Simulation summary

monoclinic hafnium oxide, carbon-scandium pair (C<sub>O</sub>–Sc<sub>Hf</sub>), charge 0, spin 1/2, on the O site with 3 Hf at a mean 2.08 Å, about C1 symmetry, nucleus: O with 1 C at 1.39 Å, 1 Sc at 2.11 Å and 2 Hf at 2.23 to 2.73 Å, 1.39 Å from the atom with the most spin
functional: PBEsol on HSE06 geometries
Fermi contact hyperfine coupling a<sub>iso</sub> of ¹⁷O: -5.74 MHz
axial component of the ¹⁷O hyperfine tensor, (A∥ − A<sub>iso</sub>)/2: -19.2 MHz
¹⁷O NQCC: -7.37 MHz
spin-up minus spin-down electron count in the atom's Voronoi cell: 0.121 electrons

Pca2_1 Hf<sub>0.5</sub>Zr<sub>0.5</sub>O<sub>2</sub> (100) slab in vacuum (6 cation layers), c-axis polar, Hf and Zr planes alternating, (1×2) cell, no adsorbates, 1 Sr substituted for Hf and 1 O vacancy in each 51 Å² cell, dopants in the first cation layer at the face of lower vacuum level before doping
functional: r²SCAN+rVV10
remark: not checked against measurements
mean bond-vector displacement upon doping in cation plane 1, counted from the undoped film's higher-vacuum-level face: 0.01 Å
mean bond-vector displacement upon doping in cation plane 2, counted from the undoped film's higher-vacuum-level face: 0.01 Å
mean bond-vector displacement upon doping in cation plane 3, counted from the undoped film's higher-vacuum-level face: 0.03 Å
mean bond-vector displacement upon doping in cation plane 4, counted from the undoped film's higher-vacuum-level face: 0.12 Å
mean bond-vector displacement upon doping in cation plane 5, counted from the undoped film's higher-vacuum-level face: 0.38 Å
mean bond-vector displacement upon doping in cation plane 6, counted from the undoped film's higher-vacuum-level face: 0.82 Å

amorphous HfO<sub>2</sub>/amorphous InGaZnO<sub>4</sub> heterostructure, In atom (bonded to 4 O at 2.16 to 2.34 Å and 1 Ga at 2.77 Å; 1.9 Å from the defect's centre; 6.3 Å into the amorphous InGaZnO4 from the other interface) at an O vacancy (charge 0; 6.3 Å into the amorphous InGaZnO4 from the interface) in a stack
functional: r²SCAN ΔSCF on HSE06 geometries
remark: atoms' shifts narrowly missed their lab check; one small model of the interface; includes a wider rearrangement of the stack
In 3d core-level shift with respect to the mean binding energy in the interior of a-InGaZnO<sub>4</sub> without the defect: 0.04 eV

elementary reaction SiH<sub>2</sub>I<sub>2</sub>* → SiHI<sub>2</sub>* + H* on the Si-terminated (111) surface of C54-phase TiSi<sub>2</sub> at a preadsorbed F coverage of 15.4 nm⁻², lateral cell area: 1.36 nm²
functional: RPBE//rev-vdW-DF2
remark: the surface itself rearranges; the layer rearranges into a lower form than its reference; the layer has a lower arrangement that the search missed; counts from the reactant's rearranged layer; the top may be too high, as its layer is in a higher form than the reactant's; may include a further rebuilding of the surface; the reactant is unbound in this method, so this means little
forward barrier E<sub>a</sub>,fwd, referenced to the adsorbed reactant: 1.33 eV

reaction CHCHCCHCCHCH* → CHCHCCHC* + C<sub>2</sub>H<sub>2</sub>* on Al/Cu-terminated η2-CuAl(001) (axes b < c < a)
functional: harmonic transition-state theory on RPBE//rev-vdW-DF2
log10 of the forward rate coefficient in s⁻¹ at 200 °C: -10.8
log10 of the forward rate coefficient in s⁻¹ at 300 °C: -6.6
log10 of the forward rate coefficient in s⁻¹ at 400 °C: -3.7
log10 of the reverse rate coefficient in s⁻¹ per surface site at 300 °C, for unit coverages of the reacting species: 2.1

InGaZnO4 [P2/m], Li on Zn's site next to N on O's site, with its cations ordered, on the O site with 2 Ga + 2 Zn neighbours at a mean 2.03 Å, net spin 1 μB at charge +1 and 0 μB at charge 0
functional: HISS
remark: one charge is never the lowest (negative U)
mass-weighted displacement ΔQ between charge states +1 and 0: 3.43 amu^½ Å
max. atomic displacement, +1/0: 0.25 Å

thermal ALD of ruthenium on (10-11)-oriented ruthenium by successive exposures to [Ru(η⁴-2,3-dimethylbutadiene)(CO)<sub>3</sub>], O<sub>2</sub> and H<sub>2</sub>, doses: 10 Pa for 2 s then 100 Pa for 10 s then 100 Pa for 10 s, with 5 s purges, dmbd: 2,3-dimethylbutadiene
functional: a mean-field microkinetic model on r²SCAN+rVV10//rev-vdW-DF2 (worse than guessing on published processes)
remark: this model missed its lab check; the precursor already loosens a ligand as it lands; the model has no sink for the precursor's carbon, so any that stays limits growth; no sign that the precursor is stable; saturation is unsure, as dense layers rebuild the surface
upper temperature limit of the ALD window (scanned from 50 to 400 °C): 400 °C

reaction in water of the HF<sub>2</sub>⁻ anion with the silicon nitride model compound SiF<sub>3</sub>-NHSiF<sub>3</sub> to break the Si–N bond, associative pathway, 3 additional explicit waters, etchant concentration 1 mol/L
functional: ωB97M-V/SMD//B3LYP-D4
remark: this method missed its lab check
Gibbs free energy of the reactant complex relative to the separated reactants at 25 °C: 19.1 kJ/mol
relative Gibbs energy of TS1 (Si-O formation, 25 °C, separated reactants taken as zero): 21.9 kJ/mol
relative free energy ΔG of the adduct IM1 at 25 °C (separated reactants taken as zero): -19.8 kJ/mol
ΔG(IM2) relative to isolated reactants (adduct, T = 25 °C): -26.9 kJ/mol
Gibbs free energy at 25 °C of the 3rd activated complex (Si-F bond making plus 2 hydrogen transfers) minus that of the isolated reactants: 8.8 kJ/mol
Gibbs energy ΔG at 25 °C of the third intermediate (an adduct) referenced to infinitely separated reactants: -29.7 kJ/mol

Ge(100)-(2×1) with each dimer carrying OH on one atom and H on the other, OH always on the same side of the row, reaction O-H* + AlMe2(OiPr) → O-AlMe(OiPr)* + CH4 (first ligand exchange), lateral cell area of 1.28 nm²
functional: HSE06-D3(BJ)//r²SCAN+rVV10
remark: not checked against measurements
reactant adsorption energy (negative if bound): -1.94 eV
reaction energy with both reactants and products at infinite separation: -2.07 eV
reaction energy at the most stable site found, from separated reactants to separated products: -2.65 eV
reaction energy from separated reactants to adsorbed products, before desorption: -2.25 eV
desorption energy of the gas-phase product: 0.19 eV

Cl-terminated Si<sub>0.5</sub>Ge<sub>0.5</sub>(100)-(2×1) (one Cl per dimer atom), C atom (in CH3In; bonded to 3 H and In) of reacted InMe3 (split into CH3ClIn (with Cl from the slab, on Si) and C2H6 (with no bond to the surface)), coverage 0.82 × 10¹⁴ cm⁻²
functional: PBEsol ΔSCF on r²SCAN+rVV10 geometries
remark: not checked against measurements; one random arrangement of the alloy; other products may be lower
C 1s CLS (ref.: C bonded to 3 H and In in InMe3 gas): -0.63 eV

wurtzite GaN [P63mc], Fe on Ga's site next to Si on Ga's site, charge +1, spin 5/2, about C1 symmetry, nucleus: Ga with 4 N at 1.94 to 1.96 Å, 3.2 Å from the atom with the most spin
functional: DD-PBE0 on HSE06 geometries
spin-up minus spin-down electron count in the atom's Voronoi cell: 0.010 electrons

Co(tmeda)Cl<sub>2</sub> + Cl → Co(CH<sub>3</sub>N(CH<sub>2</sub>)CH<sub>2</sub>CH<sub>2</sub>N(CH<sub>3</sub>)CH<sub>3</sub>)Cl<sub>2</sub> + HCl in the gas phase, tmeda: tetramethylethylenediamine
functional: ωB97M-V on a saddle from the learned potential OrbMol-v2
remark: not checked against measurements; DFT didn't confirm this saddle
triplet-path TS energy relative to the isolated reactants (electronic, no ZPE): 47.9 kJ/mol

amorphous InGaO_x (In/Ga = 1/5), O atom (bonded to 1 In and 2 Ga; 4.00 Å from the defect) at an O vacancy (charge +2; the missing O was bonded to 4 Ga; nearest metals Ga at 2.2 Å, Ga at 2.3 Å, Ga at 3.1 Å, Ga at 3.1 Å and Ga at 3.1 Å)
functional: HSE06 on r²SCAN geometries
remark: such values missed their lab check; a learned potential made the glass; includes a lasting rearrangement of the glass
¹⁷O quadrupole coupling constant (C_Q): 6.61 MHz

amorphous Ga2O3, O atom (bonded to 3 Ga; 2.63 Å from the defect) at an O vacancy (charge +2; the missing O was bonded to 3 Ga; nearest metals Ga at 2.0 Å, Ga at 2.2 Å, Ga at 2.6 Å, Ga at 3.1 Å and Ga at 3.4 Å)
functional: HSE06 on r²SCAN geometries
remark: such values missed their lab check; a learned potential made the glass
¹⁷O quadrupole coupling constant (C_Q): 6.55 MHz

bare molybdenum (110) substrate, band of the Mo-C stretch of CH bonded to two C and Mo (mixed with the symmetric Mo-C stretch of CH bonded to two C and two Mo; one mode per cell) at the reacting site after the step C5H5* → C5H4* + H* (earlier: Cp is adsorbed alone), A<sub>cell</sub> = 1.1 nm²
functional: PBEsol
remark: the product may have lower forms
mean bond length ⟨r⟩ of the stretching bonds: 2.309 Å

amorphous indium gallium zinc oxide with an atomic ratio of In:Ga:Zn = 2:1:2, O atom (bonded to 1 In and 2 Zn; 1.64 Å from the defect) at interstitial H (charge +1; as a hydroxyl; nearest metals Zn at 2.5 Å, In at 2.6 Å, In at 2.7 Å, Zn at 2.9 Å and In at 3.1 Å)
functional: r²SCAN
remark: not checked against measurements; a learned potential made the glass; without the cell's charged background, about 0.2 eV higher per unit of positive charge; with the core hole its sign may differ
initial-state O 1s core-level binding energy shift relative to the O average in the defect-free film: -0.42 eV
initial-state O 1s core-level binding energy shift relative to the same atom in the defect-free structure: 0.15 eV

heavily tin-doped AlN (P63mc, 2.78% of the aluminum replaced, 1.3×10²¹ dopant atoms/cm³), neutral dopants on a regular lattice, r2SCAN cell of the dopant-free crystal, SOC off
functional: r²SCAN
remark: not checked against measurements
mean energy of the majority-spin Sn p level in the conduction band (above the valence band edge): 5.40 eV
bottom of the majority-spin Sn p level in the conduction band (above the valence band edge): 5.18 eV
top of the majority-spin Sn p level in the conduction band (above the valence band edge): 5.59 eV
filling of the majority-spin Sn p level in the conduction band: 0.0 %
share on Sn of the majority-spin Sn p level in the conduction band: 33 %

CO<sub>2</sub>(ads) → CO(ads) + O(ads) over CO-precovered (6.6 per nm²) Al/Co-terminated CoAl(110), lateral cell area: 0.91 nm²
functional: optB88-vdW//rev-vdW-DF2
remark: not checked against measurements; the layer rearranges into a higher form than its reference, and a lower one may exist
reaction energy at infinite separation of the adsorbed species: -1.43 eV

interstitial H near the SiO<sub>2</sub>/GaN(1-100) interface, 5.3 Å into the GaN layer from interface 1, coordination 1 N (q = +1) and 3 Ga (q = -1)
functional: HSE06
remark: one site in one model; this method missed its lab check
a<sub>iso</sub> (1H, atom with the most spin, q = 0): 1176.7 MHz

Hf<sub>0.5</sub>Zr<sub>0.5</sub>O<sub>2</sub>, tetragonal, S.G. P42/nmc, cation sites 6.25% Si and 6.25% Ce, fully relaxed, single Hf<sub>14</sub>Zr<sub>14</sub>Si<sub>2</sub>Ce<sub>2</sub>O<sub>64</sub> SQS
functional: HSE06 on r²SCAN+rVV10 geometries
remark: not checked against measurements; the tetragonal cell is distorted, and is tetragonal only on average
calculated energy band gap (counting any defect levels): 3.99 eV

NH<sub>3</sub>(a) + Br(a) → NH<sub>2</sub>(a) + HBr(a) step on the Si termination of HfSi(210) (axis lengths b < c < a)
functional: optB88-vdW//rev-vdW-DF2
remark: the same calculation in rev-vdW-DF2 missed its lab check; a lower path, on which other bonds change too, may exist
ΔE‡ from the separately adsorbed reactants: 2.17 eV

ScAl [Pm-3m], unsupported 0.68-nm-thick nanosheet with (111) faces, made, atomic layers: 7, termination: Al on both faces
functional: PBEsol on rescaled r²SCAN geometries
remark: not checked against measurements
E − E<sub>bulk</sub> per atom (0 K, μ of excess atoms set to that of metallic Al): 0.574 eV per atom
excess energy normalised by nominal surface area (T = 0 K, extra atoms referred to aluminum metal): 1.66 J/m^2

Ru<sub>2</sub>Al<sub>3</sub> [I4/mmm], vacancy-assisted tin migration, Al sublattice, paired with V_Al, rich limits at the elemental references or the onset of spontaneous vacancy formation, other compounds not considered
functional: RPBE on r²SCAN geometries
remark: the same calculation in r2SCAN missed its lab check; an upper bound; diffusion in real samples may be far faster
Ru-rich activation energy for diffusion via equilibrium vacancies: 2.81 eV
Al-rich activation energy for diffusion via equilibrium vacancies: 3.93 eV

H-passivated Si(111) (one H per top Si) after 5.2 per nm² of H-to-F exchange, one impact of a neutral 50 eV Ar atom, incident along the surface normal, aim point 0.1 Å from the topmost Si, trajectory 0.10 Å from H (1.5 Å above the top) and 0.10 Å from a top Si, T = 0 K
functional: r²SCAN+rVV10 on r²SCAN geometries
remark: not checked against measurements; one trajectory, not a mean
post-impact energy of the relaxed slab and all species leaving it, kinetic energy excluded, with respect to the original slab and the isolated projectile: 9.84 eV